Simulation summary

According to r²SCAN, K7CuSc8Cl16F16 (space group Fmm2) has a magnetic moment of 0.00 μ_B/atom. At the r²SCAN level, Mg2Sc (space group P-3m1, no. 164) (remark: the magnetic order is undecided) shows a magnetic moment of 0.18 μ_B/atom. At the HSE06+D3 level, sulvanite Cu3NbS4 (space group P-43m, no. 215) shows a magnetic moment of 0.00 μ_B/atom. According to vdW-DF3-opt2, ArAs4HgO6 (space group P6/mmm, no. 191) has a magnetic moment of 0.00 μ_B/atom.